Calculated properties

* F2 Ge2 Ho3 Li1 O8 [C2/c, #15], F vacancy: DD-RSH-CAM (remark: further charges may be stable; 4f levels left out) (+1/0) thermodynamic transition level above the valence band edge 6.28 eV, (+1/0) thermodynamic transition level below the conduction band edge 1.81 eV, (0/-1) thermodynamic transition level above the valence band edge 7.32 eV, (0/-1) thermodynamic transition level below the conduction band edge 0.78 eV
* ordered CuAlTe₁.₅Se₀.₅ [C2, #5], Se vacancy: HSE06 (remark: further charges may be stable) (+2/0) thermodynamic transition level above the valence band edge 0.12 eV, (+2/0) thermodynamic transition level below the conduction band edge 1.92 eV, (0/-1) thermodynamic transition level above the valence band edge 1.17 eV, (0/-1) thermodynamic transition level below the conduction band edge 0.88 eV, (-1/-2) thermodynamic transition level above the valence band edge 1.53 eV, (-1/-2) thermodynamic transition level below the conduction band edge 0.52 eV
* Cs1 Pr1 S2 [R-3m, #166], interstitial H atom: DD-RSH-CAM (remark: 4f levels left out) (+1/-1) thermodynamic transition level above the valence band edge 2.58 eV, (+1/-1) thermodynamic transition level below the conduction band edge 1.13 eV
* m-HfO₂, interstitial C atom: HSE06 (remark: further charges may be stable) (+4/+2) thermodynamic transition level above the valence band edge 2.12 eV, (+4/+2) thermodynamic transition level below the conduction band edge 3.60 eV, (+2/+1) thermodynamic transition level above the valence band edge 3.51 eV, (+2/+1) thermodynamic transition level below the conduction band edge 2.21 eV, (+1/0) thermodynamic transition level above the valence band edge 3.62 eV, (+1/0) thermodynamic transition level below the conduction band edge 2.09 eV